When Na₃Li₃MgCl₈ (space group R-3m, #166) is calculated with r2SCAN meta-GGA, the energy separation ΔE to the next valence band is 0.00 eV.